Computed values

O-vacancy defect near the Hf0.5Zr0.5O2(100) (orthorhombic)/SiO2 (amorphous) interface, orthorhombic Hf0.5Zr0.5O2 side, distance to interface 2 = 1.8 Å; HISS (remark: one site in one model; the same calculation in HSE06 missed its lab check); Fermi energy, from the orthorhombic Hf0.5Zr0.5O2 VBM, at which charge states +2 and +1 are equally stable: 4.42 eV; Fermi energy, from the orthorhombic Hf0.5Zr0.5O2 VBM, at which charge states +1 and 0 are equally stable: 4.68 eV; Fermi energy, from the orthorhombic Hf0.5Zr0.5O2 VBM, at which charge states 0 and -2 are equally stable: 5.76 eV
interstitial oxygen close to the interface of o-Hf0.5Zr0.5O2(100) with amorphous Al2O3, amorphous Al2O3 layer, 4.4 Å away from interface 1, bonded to 3 aluminum atom(s) when the charge is 0 and 3 when it is -2; HISS (remark: one site in one model; the defect moves or rebonds away from this site; not converged with the cell's size; its depth differs with its charge; the same calculation in HSE06 missed its lab check); Fermi energy, from the orthorhombic Hf0.5Zr0.5O2 VBM, at which charge states 0 and -2 are equally stable: 3.19 eV